Simulation summary

When the (101) surface plane of AgCu2SbTe4 in I-42m, no. 121 (half a plane of Te termination above Ag and, on the other side, half a plane of Te termination above Cu, Te and Sb) is calculated with r²SCAN+rVV10, the avg. surface energy γs is 0.45 J m⁻² and the mean tensile surface stress τ (in-plane average) is 0.6 N/m.
We ran r2SCAN meta-GGA on the (100) surface plane of Ca4Fe9O17 in C2, no. 5 (FeO termination above 2 O, FeO and CaO and, on the other side, 2 O termination above Ca) and found that its avg. surface energy γs is 1.24 J m⁻² and its mean tensile surface stress τ (in-plane average) is 0.6 N/m.
We ran r2SCAN meta-GGA on the (001) surface of CoZn13 in C2/m (ending in Zn over Zn and 2 Zn and, on the other side, ending in Zn over 2 Zn) and found that its avg. surface energy γs is 1.18 J m⁻² and its mean tensile surface stress τ (in-plane average) is 1.6 N/m.
We ran r2SCAN meta-GGA on the (010) surface plane of Mg11PdY in C2/m, no. 12 (2 Mg termination above 2 Mg and 2 Mg and, on the other side, 2 Mg termination above 2 Mg and YMgPd) and found that its avg. surface energy γs is 0.88 J m⁻² and its mean tensile surface stress τ (in-plane average) is 0.3 N/m.